Computed values

Cu (copper) [Fm-3m], Au impurity on the (111) surface, Au substituting for a mid-terrace surface Cu atom on unreconstructed vicinal (332), close-packed B-type steps (triangular microfacet), terrace width 11.7 Å, one Au per 7.6 Å of step by PBEsol -> z − z(unrelaxed terrace) 0.16 Å, minimum Au-Cu distance 2.57 Å